Computed values

1. pristine Mo(110), surface Mo atom (bonded to 10 Mo, and to Cl of the adsorbate; level with the adsorbate-free surface's top heavy atom; one of 6 alike) beside reacted SiMeCl3 (split into CH3Si (on Mo) and 3 × Cl (on Mo)), coverage 0.89 per nm²: PBEsol ΔSCF on r²SCAN+rVV10 geometries (remark: its lab check passed, but had no case like this; other products may be lower) binding energy of the Mo 3d5/2 photoemission line (zero at the Fermi level, calibrated using one measured line) 227.72 eV, Mo 3d5/2 BE shift from the substrate signal -0.18 eV
2. am-InGaZnO4 with a surface OH concentration of 6.9 per nm², Mo atom (in F4Mo; bonded to 4 F, and to 2 O of the surface) of the adsorbed product of the step O-H* + O-MoF5* → (O)2MoF4* + HF (earlier: MoF6 binds at O-H and loses F as HF), coverage 0.86 per nm²: HSE06 ΔSCF on r²SCAN+rVV10 geometries (remark: its lab check passed, but had no case like this; one small patch, and a learned potential made the glass; the surface is metastable, as it has a lower form; its calibration, in a metal, may not carry over; the product may have lower forms; less sure, as electrons probably drifted into a level that the hole pulls down; functionals disagree widely; less sure for a transition metal in a compound) Mo 3d5/2 binding energy (referenced to the vacuum level of the adsorbate-free surface, calibrated to one measured line) 239.62 eV
3. pristine Cu(110), Mo atom (in ClMoO2; bonded to 2 O and Cl, and to 2 Cu of the surface) of the adsorbed product of the step MoO2Cl2 → MoO2Cl* + Cl*, coverage 0.93 per nm²: r²SCAN ΔSCF on r²SCAN+rVV10 geometries (remark: its lab check passed, but had no case like this; not fully relaxed in its magnetic state; its calibration, in a metal, may not carry over; the product may have lower forms; less sure for a transition metal in a compound) binding energy of the Mo 3d5/2 photoemission line (zero at the Fermi level, calibrated using one measured line) 229.03 eV